the third transition state in the aqueous cleavage of the Si-Si bond of Si(SiH3)F2-SiH3 (a cluster model of silicon) by OH⁻, 3 further explicit waters, etchant at 1 mol/L, associative path; at this point: 2 H transfers by ωB97M-V/SMD//B3LYP-D4 → IAO atomic charge at the Si centre 1.63 e, partial charge on the leaving silicon from intrinsic atomic orbital analysis -0.02 e